First-principles data

crystal & space group & case & theory & remark & result \\
\hline
Heusler HfPd2Sn & Fm-3m & +1.6% biaxial strain in the (001) plane & HSE06 & - & lowest zone-centre optic mode frequency (negative when imaginary) 93.70 cm^-1 \\
AlAuCsF$_{6}$ & #5 & - & SevenNet-0 (machine-learned potential) & - & lowest zone-centre optic mode frequency (negative when imaginary) -75.60 cm^-1 \\
CoRuTa & #194 & pressurized to 6 GPa & SG4 & - & lowest zone-centre optic mode frequency (negative when imaginary) 91.89 cm^-1 \\
InSn & #123 & pressurized to 1 GPa & optB88-vdW & - & lowest zone-centre optic mode frequency (negative when imaginary) 21.40 cm^-1 \\
C$_{2}$Hf$_{3}$N$_{2}$Nb & #187 & - & HSE06 & - & lowest zone-centre optic mode frequency (negative when imaginary) 93.46 cm^-1 \\
CuRu$_{2}$ & #187 & - & PET-OMat-S (machine-learned potential) & - & lowest zone-centre optic mode frequency (negative when imaginary) 62.38 cm^-1 \\
HfPd$_{2}$Pt & #123 & - & BEEF-vdW & - & lowest zone-centre optic mode frequency (negative when imaginary) 99.25 cm^-1 \\
Ag$_{2}$LaSb$_{2}$Sr & #164 & - & HSE06 & - & lowest zone-centre optic mode frequency (negative when imaginary) 59.55 cm^-1 \\
Sc3In2YN6 & P-3m1 & - & PET-OMAD-S (machine-learned potential) & - & lowest zone-centre optic mode frequency (negative when imaginary) 76.63 cm^-1; κ$_{l}$,avg (300 K) 8.914 W m-1 K-1; phonon thermal conductivity perpendicular to the c-axis at room temperature 9.762 W m-1 K-1; phonon thermal conductivity along the c-axis at room temperature 7.218 W m-1 K-1; average lattice thermal conductivity of the isotopically pure crystal at room temperature 8.919 W m-1 K-1 \\
AgPdSc$_{2}$ & #123 & - & PET-OMAD-S (machine-learned potential) & - & lowest zone-centre optic mode frequency (negative when imaginary) 93.69 cm^-1 \\
silver zinc phosphate & #82 & - & SevenNet-0 (machine-learned potential) & - & lowest zone-centre optic mode frequency (negative when imaginary) 61.58 cm^-1 \\
Sr2ScNbO6 & C2/m & +2.4% shear strain between [001] and [010] & r2SCAN & - & lowest zone-centre optic mode frequency (negative when imaginary) 42.36 cm^-1; mean electronic dielectric constant ε$_{∞}$ 4.515; direction-averaged n(0) 2.125 \\
FI$_{2}$KSn & #11 & biaxially strained by +3% in the (001) plane & SevenNet-l3i5+D3(BJ) (machine-learned potential) & doubtful: it relaxed to a cell whose proportions differ from the given one's by over 8% & lowest zone-centre optic mode frequency (negative when imaginary) 33.31 cm^-1 \\
Cl$_{4}$SSc$_{4}$Se$_{3}$ & #42 & biaxially strained by +1% in the (001) plane & rVV10 & - & lowest zone-centre optic mode frequency (negative when imaginary) 79.38 cm^-1 \\
BiBr$_{6}$CsMg & #149 & - & HSE06 & - & lowest zone-centre optic mode frequency (negative when imaginary) 27.48 cm^-1 \\
AlB$_{4}$Mo & #191 & -0.8% [1$\bar{1}$00] uniaxial strain & PET-OMat-S (machine-learned potential) & - & lowest zone-centre optic mode frequency (negative when imaginary) 147.7 cm^-1 \\